First-principles data

[PBEsol] NbWTi2O8 (#6), neutral oxygen-site vacancy (V_O) (site 4 of 8), 24-atom cell, from the pure elements (remark: doubtful: it includes the strain energy of another functional's geometry): formation energy = 5.79 eV
[r²SCAN] Sc2GaAlO6 (#146), neutral aluminum-site vacancy (V_Al), 40-atom cell, from the pure elements: formation energy = 12.72 eV
[PBE] YSc3InN5 (Imm2), neutral Sc vacancy (site 3 of 3), 30-atom cell, from the pure elements (remark: doubtful: it includes the strain energy of another functional's geometry): formation energy = 8.55 eV
[GFN1-xTB (tight binding)] Cu (Fm-3m), neutral Cu vacancy, 27-atom cell, from the pure elements: formation energy = 0.17 eV; vs observed: Cu (Fm-3m): vacancy formation energy 1.29 eV (monovacancy)
[LDA] ordered W0.5Mo0.5S2 (#187), neutral tungsten-site vacancy (V_W), 24-atom cell, from the pure elements (remark: doubtful: it includes the strain energy of another functional's geometry): formation energy = 6.58 eV
[PBEsol] α′-Ag3In, neutral silver-site vacancy (V_Ag), 32-atom cell, In-rich: formation energy = 0.59 eV
[PBE] PdNiGe2 (Pmn21), neutral Ni vacancy, 32-atom cell, from the pure elements (remark: doubtful: it includes the strain energy of another functional's geometry): formation energy = 0.94 eV
[r²SCAN+D3(BJ)-ATM] ThHf2O6 (#162), neutral oxygen-site vacancy (V_O), 27-atom cell, from the pure elements: formation energy = 7.23 eV
[PBEsol] dhcp palladium, neutral carbon interstitial (C_i), 36-atom cell, from the pure elements: formation energy = 0.44 eV
[WC] Sc2GaBi3 (P-6m2), neutral Bi vacancy (7-fold site), 24-atom cell, from the pure elements (remark: doubtful: it includes the strain energy of another functional's geometry): formation energy = 1.24 eV
[r²SCAN+rVV10] WSiC2 (P63mc), neutral Si vacancy, 32-atom cell, from the pure elements (remark: doubtful: it includes the strain energy of another functional's geometry): formation energy = 4.18 eV
[PET-OMat-S (machine-learned potential)] LiSi2N3 (#36), neutral silicon-site vacancy (V_Si), 36-atom cell, from the pure elements: formation energy = 11.03 eV
[PBE+D3(BJ)] BiSbSeTe2 (#8), neutral antimony-on-selenium antisite defect (Sb_Se) (6-fold site), 30-atom cell, from the pure elements: formation energy = 1.24 eV
[SevenNet-0 (machine-learned potential)] KLaHf2O6 (#121), neutral oxygen-site vacancy (V_O) (4-fold site), 40-atom cell, from the pure elements: formation energy = 6.59 eV
[LDA] calcite-type gallium borate (#167), neutral oxygen-site vacancy (V_O), 40-atom cell, from the pure elements (remark: doubtful: it includes the strain energy of another functional's geometry): formation energy = 6.58 eV
[SevenNet-l3i5 (machine-learned potential)] MgCdZn2O4 (#156), neutral zinc-on-cadmium antisite defect (Zn_Cd), 32-atom cell, from the pure elements: formation energy = -1.11 eV
[LAK] ordered In0.5Al0.5Sb (#115), neutral indium-on-aluminum antisite defect (In_Al), 32-atom cell, from the pure elements (remark: doubtful: it includes the strain energy of another functional's geometry): formation energy = 0.18 eV
[WC] C3Si (#115), neutral carbon-site vacancy (V_C) (next to 2 C and 2 Si), under +1% of biaxial strain in the (001) plane, 32-atom cell, Si-rich (remark: doubtful: it includes the strain energy of another functional's geometry): formation energy = 1.65 eV
[MACE-MPA-0 (machine-learned potential)] Pt3Pd2Ni3Si4 (#6), neutral palladium-site vacancy (V_Pd) (12-fold site), 24-atom cell, from the pure elements: formation energy = 1.30 eV
[PBEsol+D3(BJ)] ordered Sn0.5Ge0.5O2 (#30), neutral germanium-site vacancy (V_Ge), 24-atom cell, from the pure elements (remark: doubtful: it includes the strain energy of another functional's geometry): formation energy = 12.13 eV
[PET-OMAD-S (machine-learned potential)] Ru6Ga5Al (#47), neutral gallium-site vacancy (V_Ga) (site 2 of 3), 24-atom cell, from the pure elements: formation energy = 3.43 eV
[r²SCAN+rVV10] ordered Mg0.8Cd0.2Se (#8), neutral magnesium-site vacancy (V_Mg) (site 3 of 4), 30-atom cell, from the pure elements (remark: doubtful: it includes the strain energy of another functional's geometry): formation energy = 5.77 eV
[vdW-DF] rock salt lanthanum arsenide, neutral arsenic-site vacancy (V_As), 32-atom cell, La-rich (remark: doubtful: it includes the strain energy of another functional's geometry): formation energy = 0.30 eV
[PET-MAD-S 1.6 (machine-learned potential)] NbMoS2Se2 (#156), neutral sulfur-site vacancy (V_S) (next to 3 Mo), 24-atom cell, from the pure elements (remark: doubtful: it includes the strain energy of another functional's geometry): formation energy = 3.38 eV